reduced-density amorphous InGaZnO₄ (ρ = 5.53 g cm⁻³), O atom (bonded to 1 In and 2 Ga; 3.68 Å from the defect) at interstitial H (charge -1; as H on metal; nearest metals Ga at 1.5 Å, Ga at 2.5 Å, Zn at 2.8 Å, Ga at 3.3 Å and Ga at 3.4 Å) by HSE06 on r²SCAN geometries (remark: such values missed their lab check; a learned potential made the glass; usually not the lowest form at this charge; includes a lasting rearrangement of the glass) => ¹⁷O C_Q 5.74 MHz